Computed values

We ran DFT (PBEsol) on tetragonal MgCdCu (P4/nmm, No. 129) and found that its volume is 17.1 Å³/atom.
When Ca3STe2 (P-3m1) is calculated with r2SCAN meta-GGA, the density is 3.858 g/cm³, the mean distance to the nearest neighbour is 3.050 Å, the lattice constant a is 4.347 Å, the lattice constant c is 10.72 Å and the mean distance from the Ca site to its 6 nearest neighbours is 3.083 Å.
We ran DFT (PBEsol) on orthorhombic Hf6Nb2VIn3 (Cmmm, No. 65) and found that its bulk modulus is 116 GPa.
We ran r²SCAN+rVV10 on cubic Mn3Ga (Fm-3m, No. 225) (remark: not the ground state) and found that its energy of formation is -0.02 eV/atom.
We ran HSE06 hybrid DFT on orthorhombic LaCoSi2 (Cmcm, No. 63) and found that its density of states within about 0.2 eV of the Fermi level is 0.360 states/eV per atom, its spin polarisation near the Fermi level is 6.44 % and its largest spin moment on one atom is 1.072 μB.
We ran r2SCAN meta-GGA on orthorhombic Ti2ZnGe3 (Amm2, No. 38) and found that its longest distance from Ti to its first shell of neighbours is 3.238 Å.
When Au3BiSe4 (C2/m) is calculated with PET-OMAD-S (machine-learned potential), the volume is 22.3 Å³/atom.
When orthorhombic CaGa2Te4 (Cccm, No. 66) is calculated with TASK, the mean electron mass is 0.26 m_e.